First-principles data

BiAu5S4 (space group P-1, No. 2), (100) surface plane, thickness t = 8.1 Å by r²SCAN+SOC (remark: doubtful: it includes the strain energy of another functional's geometry) → E_surf 0.18 J m-2
HgCaSrAs2 (space group Cmc21, No. 36), (110) surface plane, thickness t = 12.7 Å by MACE-MPA-0 (machine-learned potential) → E_surf 0.77 J m-2